Simulation summary

Within DFT-r2SCAN, the (221) surface of MgCu3 [Pm-3m] is found to have a WF of 4.2 eV.

Within DFT-r2SCAN, a (010)-oriented CaRhSn2 surface [Cmcm, orthorhombic] is found to have a WF of 3.0 eV.

Within DFT-r2SCAN, a (01-12)-oriented TiV2C3 surface [P-3m1, trigonal] is found to have a WF of 4.1 eV.

The (01-14) surface of Na2LiCl2 [P-3m1] was studied in r2SCAN+rVV10, where its WF equals 2.6 eV.

a (111)-oriented CaLuHf2N4 surface [P2/m, monoclinic] was studied in DFT-r2SCAN, where its WF equals 1.8 eV.

a (01-18)-oriented Y3Ga4Se surface [R-3m, rhombohedral] was studied in DFT-r2SCAN, where its WF equals 3.8 eV.

Within DFT-r2SCAN, a (11-20)-oriented theta-Ni2Si surface [P63/mmc, hexagonal] (spin polarization neglected) is found to have a WF of 5.1 eV. When Ni2Si (Pnma) is measured, the work function is 4.9 eV.

Within DFT-r2SCAN, the (100) surface of Mg3Hf2TiPt6 [I4/mmm] is found to have a WF of 4.2 eV.